Ti2V4W3 (P-3m1), (10-11)-oriented surface, 10.2 Å film by HSE06 => mean density of states in a window of roughly ±0.2 eV centred on E_F 0.448 states/eV per atom, spin polarization ratio near the Fermi energy -24.97 %, largest local spin magnetic moment μ_spin 2.376 μB
Ta5Mo2 (R-3m), (0001)-oriented surface, 13.0 Å film by r2SCAN+SOC => γ_surf 3.50 J m-2
CoNi5 (Cmmm) by PBEsol+DMFT => maximum long-time d-shell magnetic moment in the paramagnetic phase 1.365 μB, maximum equal-time d-shell moment 1.781 μB, ratio of the quasiparticle effective mass to the band mass 2.661
PbCd3SeTe3 (Pmm2), neutral Se_{Te} defect (next to 3 Cd and 1 Pb), 32-atom cell, from the pure elements by r2SCAN => ΔE_f -0.37 eV
Ba2PtGa (R3m), (11-20) surface, 9.0 Å film by HSE06 => E_vac − E_F 2.57 eV
InSnSb (P3m1), Ga_{Sn} defect, 11.1% Ga by HSEsol => mean density of states in a window of roughly ±0.4 eV centred on E_F 0.360 states/eV per atom
B2 TiRu by PBEsol+DMFT => maximum long-time d-shell magnetic moment in the paramagnetic phase 0.049 μB, maximum equal-time d-shell moment 1.555 μB
Ca5MgGa2 (Fmmm), neutral Ga_{Ca} defect (14-fold site), 32-atom cell by r2SCAN+rVV10+SOC => mean density of states in a window of roughly ±0.4 eV centred on E_F 0.747 states/eV per atom
Hf2Zr2MoC5 (R3m), neutral Hf-on-Zr antisite (site 1 of 2), 30-atom cell, from the pure elements by HSE06 (remark: doubtful: it includes the strain energy of another functional's geometry) => ΔE_f -0.18 eV
Ba4As (Pm-3m), Ge substituting for As, 12.5% Ge by rev-vdW-DF2 => mean density of states in a window of roughly ±0.4 eV centred on E_F 1.157 states/eV per atom
Nb2WSi6 (C222), neutral Nb_{W} defect, 36-atom cell, from the pure elements by r2SCAN => ΔE_f -0.85 eV
Mn2Pt6Ni (Fmmm), (001)-oriented surface, 11.6 Å film by SOGGA (remark: not the ground state) => mean density of states in a window of roughly ±0.2 eV centred on E_F 1.085 states/eV per atom, spin polarization ratio near the Fermi energy 34.03 %, largest local spin magnetic moment μ_spin 3.777 μB
Co3AuN (Pm-3m) by LDA => mean density of states in a window of roughly ±0.4 eV centred on E_F 1.172 states/eV per atom, spin polarization ratio near the Fermi energy -58.08 %, largest local spin magnetic moment μ_spin 1.283 μB
VGa3 (I4/mmm), Hg_{Ga} defect (site 2 of 2), 1 in 27 by vdW-DF3-opt2 (remark: doubtful: it includes the strain energy of another functional's geometry) => energy of substitution 0.99 eV
TiGeTe4 (Cmc2_1), free-standing 2D crystal, 1 layer by rVV10 => E_form -0.22 eV atom⁻¹
CaAg4Zn2 (I4/mmm), (101) surface, 12.5 Å film by r2SCAN => γ_surf 1.00 J m-2